one Co atom on free-standing pristine monolayer 1H-WSe2, at 4% biaxial tension; r²SCAN+rVV10 (remark: not checked against measurements; a trap on the path costs more to leave); ΔE‡ for passage through the sheet, relative to the landing site 0.36 eV
one Zr atom on free-standing graphene with a divacancy whose 4 rim atoms are replaced by N and O in turn; rev-vdW-DF2 on r²SCAN+rVV10 geometries (remark: not checked against measurements; a trap on the path costs more to leave; assumes that the spin changes freely; leaving the opening costs more); ΔE‡ for passage through the sheet, relative to the landing site 2.64 eV
one W atom on free-standing graphene with a single C vacancy; RPBE on r²SCAN+rVV10 geometries (remark: not checked against measurements; leaving the opening costs more); ΔE‡ for passage through the sheet, relative to the landing site 4.13 eV
one Rh atom on free-standing monolayer 1H-MoS2 with two S vacancies, one in each face and as close as they can be; HSE06+rVV10 on r²SCAN+rVV10 geometries (remark: not checked against measurements); ΔE‡ for passage through the sheet, relative to the landing site 2.85 eV
one Ir atom on free-standing pristine monolayer 1T-HfSe2; HSE06+rVV10 on r²SCAN+rVV10 geometries (remark: not checked against measurements); ΔE‡ for passage through the sheet, relative to the landing site 1.22 eV
lone Au adatom on a suspended 1T-PtSe2 sheet, one layer thick, with a single Pt vacancy; HSE06+rVV10 on r²SCAN+rVV10 geometries (remark: not checked against measurements; a trap on the path costs more to leave; leaving the opening costs more); activation energy for passing through the sheet from above, starting from the landing site 0.00 eV; E_a for penetration of the sheet from below, from the landing site 1.67 eV
single Nb atom on freestanding graphene containing a 21.8° tilt grain boundary composed of 5-7 rings; rev-vdW-DF2 on r²SCAN+rVV10 geometries (remark: not checked against measurements); ΔE‡ for passage through the sheet, relative to the landing site 3.92 eV
Sb adatom on a free-standing 1H-MoS2 monolayer with a nearest-neighbour S divacancy in the top layer; RPBE on r²SCAN+rVV10 geometries (remark: not checked against measurements); activation energy for passing through the sheet from above, starting from the landing site 6.06 eV; E_a for penetration of the sheet from below, from the landing site 3.79 eV
one Sb atom on free-standing monolayer 1H-NbS2 with one S vacancy in the upper face; rev-vdW-DF2 (remark: not checked against measurements); activation energy for passing through the sheet from above, starting from the landing site 3.90 eV; E_a for penetration of the sheet from below, from the landing site 3.81 eV
one Na atom on free-standing monolayer h-BN with a single B vacancy, at 4% biaxial tension; r²SCAN+rVV10 (remark: not checked against measurements; leaving the opening costs more); ΔE‡ for passage through the sheet, relative to the landing site 2.28 eV
In adatom on free-standing single-layer 1H-MoS2 with a 21.8° tilt boundary of 5- and 7-fold rings containing S-S bonds; rev-vdW-DF2 on r²SCAN+rVV10 geometries (remark: not checked against measurements); ΔE‡ for passage through the sheet, relative to the landing site 2.23 eV
one Ni atom on a perfect GaSe monolayer without a substrate; rev-vdW-DF2 on r²SCAN+rVV10 geometries (remark: not checked against measurements; a trap on the path costs more to leave); ΔE‡ for passage through the sheet, relative to the landing site 0.59 eV
Na adatom on freestanding 1H-MoS2 (monolayer) with a triple S-column vacancy around one ring; HSE06+rVV10 on r²SCAN+rVV10 geometries (remark: not checked against measurements); ΔE‡ for passage through the sheet, relative to the landing site 3.73 eV
freestanding single-vacancy graphene (one C removed) with one S atom on it; HSE06-D3(BJ) on r²SCAN+rVV10 geometries (remark: r2SCAN+rVV10 missed the one such barrier measured; only between two bound sites, not for getting free; partly strain, at r2SCAN+rVV10's lattice constant); activation barrier for migration from the landing site through the 2D layer 2.43 eV
single Hf atom on free-standing graphene with a C monovacancy whose 3 edge atoms are substituted by N; rev-vdW-DF2 on r²SCAN+rVV10 geometries (remark: not checked against measurements; assumes that the spin changes freely; leaving the opening costs more); ΔE‡ for passage through the sheet, relative to the landing site 1.66 eV
one Ta atom on a free-standing trigonal-prismatic (1H) MoSe2 monolayer missing one Se atom from its upper face; rev-vdW-DF2 on r²SCAN+rVV10 geometries (remark: not checked against measurements; the path crosses beside the opening; from below, a trap on the path costs more to leave; assumes that the spin changes freely; this method shows no barrier at that structure); E_a for penetration of the sheet from below, from the landing site -0.02 eV
one Fe atom on a perfect GaS monolayer without a substrate; HSE06+rVV10 on r²SCAN+rVV10 geometries (remark: not checked against measurements; a trap on the path costs more to leave); ΔE‡ for passage through the sheet, relative to the landing site 0.01 eV
one W atom on free-standing monolayer h-BN with a V_B + 3 O complex (single B vacancy, 3 rim atoms replaced by O); rev-vdW-DF2 on r²SCAN+rVV10 geometries (remark: not checked against measurements; the top is a crossing of two electronic states; a trap on the path costs more to leave; assumes that the spin changes freely); ΔE‡ for passage through the sheet, relative to the landing site 1.74 eV
one Ir atom on a free-standing trigonal-prismatic (1H) MoS2 monolayer missing one S atom from its upper face; rev-vdW-DF2 on r²SCAN+rVV10 geometries (remark: not checked against measurements); activation energy for passing through the sheet from above, starting from the landing site 4.23 eV; E_a for penetration of the sheet from below, from the landing site 2.14 eV
Ir adatom on free-standing 1L 1H-WS2 with one top-face S atom exchanged for O; rev-vdW-DF2 on r²SCAN+rVV10 geometries (remark: not checked against measurements); activation energy for passing through the sheet from above, starting from the landing site 3.12 eV; E_a for penetration of the sheet from below, from the landing site 3.61 eV
lone ruthenium atom on a free-standing one-layer 1T-PtS2 membrane with one missing S atom in the top face; r²SCAN+rVV10 (remark: not checked against measurements; from below, a trap on the path costs more to leave; assumes that the spin changes freely); activation energy for passing through the sheet from above, starting from the landing site 2.32 eV; E_a for penetration of the sheet from below, from the landing site 1.44 eV
one Na atom on free-standing pristine monolayer 1T-PtS2; rev-vdW-DF2 on r²SCAN+rVV10 geometries (remark: not checked against measurements); ΔE‡ for passage through the sheet, relative to the landing site 4.61 eV
one Zr atom on free-standing pristine monolayer 1H-TaS2; rev-vdW-DF2 (remark: not checked against measurements); ΔE‡ for passage through the sheet, relative to the landing site 3.92 eV
one Li atom on free-standing monolayer 1H-WSe2 with one Se vacancy in the upper face; HSE06+rVV10 on r²SCAN+rVV10 geometries (remark: not checked against measurements; the path crosses beside the opening); activation energy for passing through the sheet from above, starting from the landing site 3.82 eV; E_a for penetration of the sheet from below, from the landing site 3.34 eV